{"formula": "Pt2Cu3Ni3", "sg": "Fmmm", "xc": "WC", "remark": "doubtful: it includes the strain energy of another functional's geometry", "energy of mixing from PtNi3 and PtCu3 in the Pm-3m structure [meV/atom]": 42.01}